{"formula": "B impurity at the Σ9 (221)[1-10] symmetric tilt grain boundary in body-centered cubic W", "case": "most energetically favourable interstice, solute density of one atom per 0.90 nm²", "xc": "r²SCAN", "remark": "this method missed its lab check", "solute trapping energy relative to an interstitial site in bulk W, negative if trapped [eV]": -3.42}